[PET-MAD-S 1.6 (machine-learned potential)] Sn6CdZnTe8 (space group I4/mmm, #139) (remark: doubtful: the cell and its end members may not have kept one structure): energy of mixing from CdSn3Te4 and ZnSn3Te4 in the P4/mmm structure = -0.141 meV/atom